Calculated properties

Calculations on Zn4O3S (I-42m) with DFT-r2SCAN (remark: signs depend on the cell's orientation) yield an electro-optic coefficient r63 of -2.74 pm/V and an electro-optic coefficient r41 of -2.71 pm/V. With DFT-HSE06, we obtain for PtVO₄ (I4₁md, No. 109) a high-frequency dielectric constant of 8.09, a n of 2.84, an optical birefringence of 0.220, a reflectance R (hν < E_g) of 0.230 and an optical polarizability of 10.4 Å³ per formula unit. Calculations on Eu7Cl2F12 (P-6) with DFT-r2SCAN (remark: without LO-TO splitting) yield a highest optical phonon frequency at Γ of 370 cm-1. Calculations on conduction electrons in In₂Se₅ (Cc, No. 9) with HSE06 + SOC yield a Seebeck coefficient S at T = 600 K and doping concentration 1e+18 cm⁻³ of -450 μV K⁻¹, a Seebeck coefficient S at T = 600 K and doping concentration 1e+19 cm⁻³ of -259 μV K⁻¹, a Seebeck coefficient S at T = 600 K and doping concentration 1e+20 cm⁻³ of -108 μV K⁻¹ and a Seebeck coefficient S at T = 600 K and doping concentration 1e+21 cm⁻³ of -61 μV K⁻¹. With DFT-r2SCAN, we obtain for Sr₂PtSnO₆ (P2₁/c, No. 14) (at 300 K) a Λ_median of heat-carrying phonons of 21 nm, a κ-weighted median phonon speed of 2.9 km s⁻¹ and a median relaxation time τ of the heat carriers of 7.1 ps. With HSE06 + SOC, we obtain for conduction electrons in Ag₆CrSiO₈ (I4₁/amd, No. 141) a Seebeck coefficient S at T = 300 K and doping concentration 1e+18 cm⁻³ of -423 μV K⁻¹, a Seebeck coefficient S at T = 300 K and doping concentration 1e+19 cm⁻³ of -230 μV K⁻¹ and a Seebeck coefficient S at T = 300 K and doping concentration 1e+20 cm⁻³ of -76 μV K⁻¹. With DFT-HSE06, we obtain for the silver 3d5/2 core state in Ag₄HgGe₂S₇ (Cc, No. 9) an E_B referred to the valence-band maximum (VBM) of 364.80 eV. Calculations on (NH₄)₂V₃O₈ (P4bm, No. 100) with r2SCAN+U+rVV10 yield a formation enthalpy of -1.46 eV per atom. With DFT-r2SCAN, we obtain for LiTa3O8 (C2/c) a frequency ω of the strongest infrared-active mode of 594 cm-1, an intensity of the strongest IR band of 3178 km/mol, a total infrared intensity of 17689 km/mol and a highest polar LO phonon frequency of 908 cm-1. With r2SCAN and HSE06, we obtain for Gd₂Be₂GeO₇ (P4̄2₁m, No. 113) a frequency ω of the strongest infrared-active mode of 902 cm-1, an intensity of the strongest IR band of 1329 km/mol, a total infrared intensity of 9067 km/mol and a highest polar LO phonon frequency of 1019 cm-1. Calculations on AgSeO₄ (C2/c, No. 15) (at 300 K) with DFT-r2SCAN yield a median speed of heat-carrying phonons along the lowest-κ direction of 0.98 km s⁻¹ and a median phonon scattering time for heat-carrying modes in the direction of poorest heat conduction of 9.7 ps. With PBEsol+U, we obtain for CaCrF₆ (R3̄, No. 148) (remark: without LO-TO splitting) a highest optical phonon frequency at Γ of 626 cm-1. With DFT-r2SCAN, we obtain for Ba₂ZrSnO₆ (Fm3̄m, No. 225) (at 300 K) a frequency at which the normalised accumulated lattice thermal conductivity for 100 nm crystallites reaches 50% of 146 cm-1 and a frequency at which the normalised accumulated lattice thermal conductivity for 100 nm crystallites reaches 90% of 310 cm-1. With r2SCAN + SOC, we obtain for conduction electrons in SrInAs (Pnma, No. 62) (remark: The undoped crystal's own electrons and holes change the coefficient by 10 μV/K or more up to 10²⁰ per cm³ at 300 K, up to 10²¹ at 600 K and up to 10²¹ at 900 K, and the second set's often at heavier doping and lower temperature too. Those values hang on the overlap, and on giving electrons and holes the same relaxation time. r2SCAN can close a real gap. HSE06 gives these bands no gap) a Seebeck coefficient S at T = 900 K and doping concentration 1e+18 cm⁻³ of -3 μV K⁻¹, a Seebeck coefficient S at T = 900 K and doping concentration 1e+19 cm⁻³ of -4 μV K⁻¹, a Seebeck coefficient S at T = 900 K and doping concentration 1e+20 cm⁻³ of -12 μV K⁻¹ and a Seebeck coefficient S at T = 900 K and doping concentration 1e+21 cm⁻³ of -51 μV K⁻¹. Calculations on conduction electrons in BaGaSnH (P3m1, No. 156) with r2SCAN + SOC (remark: The undoped crystal's own electrons and holes change the coefficient by 10 μV/K or more up to 10¹⁸ per cm³ at 900 K, and the second set's often at heavier doping and lower temperature too. Those values hang on the gap, and on giving electrons and holes the same relaxation time. r2SCAN usually makes a gap too narrow. HSE06 gives these bands a gap of 0.69 eV) yield a Seebeck coefficient S at T = 300 K and doping concentration 1e+18 cm⁻³ of -170 μV K⁻¹, a Seebeck coefficient S at T = 300 K and doping concentration 1e+19 cm⁻³ of -104 μV K⁻¹, a Seebeck coefficient S at T = 300 K and doping concentration 1e+20 cm⁻³ of -108 μV K⁻¹ and a Seebeck coefficient S at T = 300 K and doping concentration 1e+21 cm⁻³ of -32 μV K⁻¹. With DFT-HSE06, we obtain for the germanium 3d5/2 core state in Ge₄SeS₃ (P1̄, No. 2) an E_B referred to the valence-band maximum (VBM) of 29.33 eV.